WC gives CuRhF6 (space group R-3) a calculated largest energy gap near the Fermi level of 1.347 eV and a calculated HOMO-LUMO gap of 0.085 eV.

rVV10 predicts that a two-dimensional crystal of trigonal CoCl3 (space group P-31m) (thickness 1 layer) has an ionization energy of 6.77 eV.

HISS gives a v_Mn^{×} center (next to 6 Mn, 4 Ta and 4 V) in tetragonal Mn3V2Ta (space group P4/mmm) (24-atom supercell) a density of states within about 0.4 eV of the Fermi energy of 0.224 states/eV per atom.

CHGNet 0.3.0 (machine-learned potential) gives orthorhombic Cu2O3 (space group Fdd2) an average volume per atom of 10.4 Å3/atom.

PBEsol gives the (100) surface of BeZnSn2As4 (space group I-4) (14.3 Å film) an ionization energy of 4.91 eV.

LDA predicts that a V_C^{×} center (4-fold site) in rhombohedral WSiC2 (space group R3m) (28-atom supercell, elemental reference states) (remark: doubtful: it includes the strain energy of another functional's geometry) has a formation energy of 0.50 eV.

r2SCAN gives a Cu_Be center in tetragonal SnAg2BeSe4 (space group I-42m) (substitution level 1/4) a lattice constant a of 5.582 Å, a c-axis lattice parameter of 12.68 Å, an average bond length at the dopant site (4 nearest neighbors) of 2.383 Å and a ΔV/V (per-atom volumes) of 0.917 %.

r²SCAN0+SOC gives LaCu4Ga (space group F-43m) a calculated largest energy gap near the Fermi level of 1.097 eV and a calculated HOMO-LUMO gap of 1.097 eV.

PBEsol predicts that Ca substituting for Y in YNbNi2Sn2 (space group R3m) (1 in 4) has a calculated largest energy gap near the Fermi level of 0.314 eV and a calculated HOMO-LUMO gap of 0.000 eV.

HSE06 gives Cd substituting for Au in K2AuSb (space group Cmcm) (1 in 8) (remark: doubtful: it includes the strain energy of another functional's geometry) a substitution energy of 1.20 eV.

vdW-DF-C09 gives a Hf_Ti center (14-fold site) in hexagonal SnTi2 (space group P63/mmc) (substitution level 1/24) (remark: doubtful: it includes the strain energy of another functional's geometry) a substitution energy of 0.01 eV.

HSE06 predicts that a V_Cu^{×} center (8-fold site) in tetragonal In2Cu5Ti (space group P4/mmm) (32-atom supercell) has a density of states within about 0.4 eV of the Fermi energy of 0.313 states/eV per atom.

PBEsol+D3(BJ) gives tetragonal InAuAgBSe4 (space group I-4) (remark: doubtful: it includes the strain energy of another functional's geometry) an enthalpy of formation of -0.08 eV/atom.

SevenNet-l3i5 (machine-learned potential) gives ScAg3As2O8 (space group C2/m) an average volume per atom of 14.2 Å3/atom.

r2SCAN gives the (100) surface of Cd2HgS2Se (space group Cmc21) (18.9 Å film) a conduction band minimum below the vacuum level of 4.69 eV.

PBEsol predicts that the (100) face of monoclinic Mo2V5 (space group C2/m) (thickness t = 4.5 Å) has an electron work function of 3.72 eV.